First-principles data

With HSE06 hybrid DFT, we obtain for Nb on Hf's site next to a vacancy of O in monoclinic HfO2 (space group P21/c) (charge -2, spin 1/2, on the O site with 4 Hf at a mean 2.20 Å, about C1 symmetry, nucleus: Hf with 6 O at 2.01 to 2.31 Å, 3.1 Å from the atom with the most spin) a spin density integrated over the atom's Voronoi cell of -0.027 electrons, a s contribution to the site's PAW-sphere spin magnetisation of -0.001 electrons, a spin-up minus spin-down p occupation in the atom's PAW sphere of -0.001 electrons and a d-projected spin magnetization within the atom's PAW sphere of -0.017 electrons.